{"compound": "ordered Ge₀.₅Si₀.₅O₂", "space_group": "P2₁", "method": "r2SCAN", "volume [Å³/atom]": 14.4}
{"compound": "zinc tin nitride", "space_group": "P6̄m2", "method": "MACE-MPA-0 (machine-learned potential)", "volume [Å³/atom]": 13.1}